* the reaction CH3OH* → CH3O* + H* on Ru(0001) precovered with 1.9 (EtCp) per nm², 1.59 nm² cell: optB88-vdW//rev-vdW-DF2 (remark: the same calculation in rev-vdW-DF2 missed its lab check on clean surfaces' barriers) reaction barrier measured from the adsorbed reactant 0.65 eV, reverse barrier referenced to the products adsorbed separately 1.31 eV
* splitting of SiHN(CH3)2* into co-products N(CH3)2* and SiH* on the (321) face of molybdenum: rev-vdW-DF2 (remark: this method missed its lab check; further bonds break past the saddle) reaction barrier measured from the adsorbed reactant 0.26 eV